an optimally tuned hybrid (PBE-based, with a spin-orbit correction) run on CsW3Br3Cl4 (R3) finished: excess of the minimum direct energy gap over Eg as predicted by the optimally tuned hybrid = 0.00 eV
DFT-r2SCAN run on Al2WCN2 (R3m) finished: shear modulus μ = 139 GPa, Young modulus = 355 GPa
DFT-r2SCAN run on Rb2Mo3O9(TeO3) (R3) finished: total magnetic moment per atom = 0.00 Bohr magnetons per atom
a learned potential, on a structure that the potential relaxed and DFT didn't run on Sr3AuSi3 (C2/m) finished: mean atomic volume of the structure optimised with a machine-learned potential and not with DFT = 25.93 Å³ per atom, formation energy from a machine-learning potential on its own relaxed structure without DFT relaxation = -0.573 eV/atom, ΔE_MLIP vs. competing phases (MLIP-relaxed, not DFT-relaxed) = 11 meV atom⁻¹